Crystal, Space group, System, Theory, Remark, Result
lithium peroxide, No. 187, "neutral missing Li atom (VLi) (site 2 of 2), O-rich environment, 48 atoms per supercell", optB86b-vdW, doubtful: it includes the strain energy of another functional's geometry, defect formation energy 0.29 eV
nickel(II) selenide, -, "slab cut parallel to the (110) plane, t ≈ 9 Å, outermost Se atoms replaced with Te", DFT-HSE06, -, computed bandgap energy 0.00 eV
Pb4CdS5(001) surface, No. 87, 8.8-Å-thick slab, HISS, -, computed minimum vertical band gap 2.112 eV
TaNbW2(110) surface, No. 123, 4.5-Å-thick slab, PBEsol+DMFT, -, largest lasting magnetic moment of any d shell in the paramagnetic regime 0.119 Bohr magnetons; largest equal-time local magnetic moment of any d shell 1.718 Bohr magnetons; ratio of the quasiparticle effective mass to the band mass 1.025
Ta3Co6AsP5, No. 157, intermediate defect pair, r2SCAN+rVV10, -, DOS near EF (about ±0.4 eV) 0.559 states/eV per atom
barium tungstate(001) surface, No. 11, 14.6-Å-thick slab, DFT-HSE06, -, VBM depth below vacuum 6.95 eV
Fe2Co3Ga(10-10) surface, No. 164, 3.4-Å-thick slab, DFT-r2SCAN, -, DOS near EF (about ±0.2 eV) 0.478 states/eV per atom; spin polarisation near the Fermi level -40.80 %; maximum local spin moment 3.164 Bohr magnetons
Sn2PtS6, No. 12, -, r2SCAN+D3(BJ)+SOC, -, average volume per atom 21.6 Å3/atom
La6AlSb2(10-10) surface, No. 189, 14.7-Å-thick slab, DFT-HSE06, -, vacuum work function 2.69 eV
Zr2V3Cr, No. 166, -, r2SCAN+SOC, -, DOS near EF (about ±0.4 eV) 1.309 states/eV per atom
Rh2PtSn, No. 123, -, r2SCAN+SOC, -, DOS near EF (about ±0.4 eV) 0.780 states/eV per atom
Mg2HgZn2Te5(100) surface, No. 44, 6.7-Å-thick slab, DFT-HSE06, -, computed minimum vertical band gap 2.522 eV
Ce4TeSe3F4, I4mm, -, DFT-PBEsol, -, total magnetic moment per atom 0.32 μ_B/atom
In3AsSb2, No. 156, "neutral missing Sb atom (VSb) (site 4 of 4), calculated in a cell of 36 atoms", DFT-r2SCAN, -, mean radial shift ⟨Δr⟩ of the defect's first neighbours (negative if inward) -0.513 angstrom; largest displacement of a host atom 0.973 angstrom
Pd8InGa2, Immm, "(001) surface, 6.1 Å film", r2SCAN+SOC, -, DOS near EF (about ±0.2 eV) 0.511 states/eV per atom
RuTlTeO6, No. 149, -, mTASK, -, DOS near EF (about ±0.2 eV) 0.212 states/eV per atom; spin polarisation near the Fermi level -28.58 %; maximum local spin moment 1.411 Bohr magnetons
La2CrAl3, P63/mmc, "(10-10) surface, 14.8 Å film", DFT-HSE06, -, vacuum work function 2.87 eV
In5Al3P3As5, No. 6, "Te-on-As substitution (TeAs) (site 5 of 5), sublattice concentration 1/10", DFT-PBEsol, doubtful, substitution energy E_sub 0.80 eV
ZrNbAlC, P-6m2, "(11-20) surface, 4.8 Å film", DFT-r2SCAN, -, average nearest-neighbor distance 2.276 angstrom; distance between the top and bottom atomic planes of the slab 3.359 angstrom; shortest interatomic distance 2.049 angstrom
ScZrRh2, Fm-3m, -, PBEsol+DMFT, -, computed bandgap energy 0.00 eV
LaCuIrGe2(100) surface, No. 119, 6.3-Å-thick slab, DFT-HSE06, -, DOS near EF (about ±0.2 eV) 0.360 states/eV per atom
Ga8PAs5Sb2, No. 25, "Bi-on-As substitution (BiAs) (site 2 of 3), sublattice concentration 1/10", DFT-PBEsol, -, substitution energy E_sub 1.04 eV
beta-NaFeO2-type zinc germanium nitride(010) surface, -, 12.8-Å-thick slab, DFT-PBEsol, -, average nearest-neighbor distance 1.881 angstrom; distance between the top and bottom atomic planes of the slab 11.61 angstrom; shortest interatomic distance 1.778 angstrom
Zn2V3O8, No. 12, -, DFT-HSE06, doubtful, computed maximum bandgap in the neighbourhood of the Fermi energy 1.832 eV
La2InGa(110) surface, No. 225, 8.1-Å-thick slab, DFT-HSE06, -, computed bandgap energy 0.00 eV
AuIn2SnBi, No. 156, -, SevenNet-l3i5 (machine-learned potential), -, E_form -0.07 eV/atom
In4Al3AsSb6, No. 8, "neutral missing In atom (VIn) (site 3 of 4), 42-site supercell, all Δμ = 0 relative to the elemental phases", DFT-r2SCAN, doubtful: it includes the strain energy of another functional's geometry, defect formation energy 2.65 eV
MgLaInSiO6, I-4, -, DFT-HSE06, -, E_form -2.67 eV/atom
KNaSn2Cl6, No. 146, "neutral missing Sn atom (VSn) (6-fold site), calculated in a cell of 40 atoms", RS-DDH, doubtful, computed maximum bandgap in the neighbourhood of the Fermi energy 2.361 eV
TiNbMo4, No. 65, -, DFT-r2SCAN, -, average volume per atom 16.0 Å3/atom
SnPt3S4Se4, No. 164, -, r2SCAN+rVV10, -, computed maximum bandgap in the neighbourhood of the Fermi energy 0.589 eV; computed occupied-unoccupied gap 0.589 eV
K2Mg2AsSb, No. 99, -, PET-OMat-S (machine-learned potential), -, "second-order elastic constant C44 12.20 GPa; isotropic Poisson ratio (VRH) 0.227; speed of sound (longitudinal, polycrystalline) 3.863 km s⁻¹; vt (polycrystal) 2.295 km s⁻¹; θD^el 243.3 K"